DFT results

| Formula | Symmetry | Theory | Remark | Result |
|---|---|---|---|---|
| Al6Re | Cmcm, no. 63 | RPBE + Boltzmann transport | the same calculation in r2SCAN missed its lab check | λa at 295 K, electron mean free path from (ρλ)_a/ρph,a 5.95 nm; electron mean free path λ along b at 295 K, from the ρλ product and the phonon-limited resistivity 6.14 nm; electron mean free path λ along c at 295 K, from the ρλ product and the phonon-limited resistivity 4.93 nm; a-axis electron mean free path at 295 K (current-weighted average) 6.64 nm; b-axis electron mean free path at 295 K (current-weighted average) 7.03 nm; electron mean free path along [001], weighted by contribution to the current, at 295 K 5.80 nm |
| L12 ScGa3 | - | r²SCAN + Boltzmann transport | this method missed its lab check | electron mean free path at 295 K, ρλ/ρph 7.36 nm; current-weighted mean electron scattering length λ_mfp at 295 K 8.30 nm |